Calculated properties

formula, case, method, remark, Si-29 contact hyperfine constant [MHz], anisotropic HF interaction constant b for ²⁹Si (defined by A∥ = a + 2b) [MHz]
diamond cubic Si, "substitutional Be, charge -1, spin 1/2, about C3v symmetry, nucleus: Si with 4 Si at 2.36 to 2.38 Å, 5.77 Å from the atom with the most spin, mean of 3 alike", DD-PBE0 on HSE06 geometries, probably depends on the cell's size; the isotropic part lacks core polarization, -9.33, -4.46